{"compound": "trigonal SiO2(10-10) covered by orthorhombic Y3GaO6(110)", "method": "r2SCAN+rVV10", "shortest distance across [Å]": 1.62}